When (HO)3Si-OSi(OH)3 is calculated with CCSD(T) at the basis limit, the Si–O BDE is 6.529 eV, the ΔE_rxn with atomic F is -0.662 eV and the energy of reaction with the CF radical is -1.007 eV.

When H2(H3C)Si–OSi(OH)3 is calculated with ωB97M-V (PySCF), the Si–O BDE is 5.840 eV and the ΔE_rxn with atomic F is -0.789 eV.

We ran OrbMol (a learned potential, on PBE0 structures) on (HO)3Si–OCH3 and found that its Si–O BDE is 5.315 eV and its energy of reaction with the CF radical is -3.138 eV.

When H3Si-OSi(OH)3 is calculated with CCSD(T) at the basis limit, the Si–O BDE is 5.769 eV, the ΔE_rxn with atomic F is -0.762 eV and the energy of reaction with the CF radical is -1.107 eV.

We ran ωB97M-V (PySCF) on H3Si-OSiF3 and found that its Si–O BDE is 5.861 eV, its ΔE_rxn with atomic F is -0.578 eV and its energy of reaction with the CF radical is -0.924 eV.

When H2(HO)Si–OH is calculated with ωB97M-V (Psi4), the Si–O BDE is 5.632 eV and the ΔE_rxn with atomic F is -1.175 eV.